DFT results

1. SnSi2Ge3 (Imm2), -3% uniaxial strain along [010]: LDA (remark: without LO-TO splitting) maximum zone-center phonon frequency (no LO-TO splitting) 416 cm-1
2. GeSi5 (Pmma), at 3 GPa: r2SCAN (remark: without LO-TO splitting) maximum zone-center phonon frequency (no LO-TO splitting) 524 cm-1